Computed values

LiFeCl4(100) surface in I-4, 11.1 Å thick film; HSE06 hybrid DFT; maximum atom-resolved spin moment 3.864 μ_B
Cd2CuP2O8(001) surface in P-1, 13.0 Å thick film; r2SCAN meta-GGA; maximum atom-resolved spin moment 0.698 μ_B
SrFe2O6 in P-31m; AM05; maximum atom-resolved spin moment 2.152 μ_B
MgLa2MnO6(11-20) surface in R-3, 5.5 Å thick film; r2SCAN meta-GGA (remark: doubtful: the result may have an error that comes from the set-up or the analysis); maximum atom-resolved spin moment 2.469 μ_B
RbNa2NiO2(100) surface in I4/mmm, 4.6 Å thick film; HISS; maximum atom-resolved spin moment 0.951 μ_B
Mg11CrSi12O36 in Imm2; GGA-PBEsol; maximum atom-resolved spin moment 3.204 μ_B
ZnGeO3 in Pnma, Ru substituting for Ge, 1 in 8; r2SCAN meta-GGA (remark: doubtful: two programs disagree under PBEsol); maximum atom-resolved spin moment 1.250 μ_B
TbAgTe2 in P-421m, (100) surface, 3.5 Å film; HISS (remark: not the ground state); maximum atom-resolved spin moment 6.014 μ_B
Hf2VS4Te2, sheet; HISS; maximum atom-resolved spin moment 1.832 μ_B
CrCl2I in Cmcm; DFT-LDA (remark: not the ground state); maximum atom-resolved spin moment 2.821 μ_B
Ni4SnSiO8 in F-43m; r2SCAN0; maximum atom-resolved spin moment 1.751 μ_B
K2CoS2 in Ibam; r2SCAN+rVV10 (remark: not the ground state); maximum atom-resolved spin moment 2.456 μ_B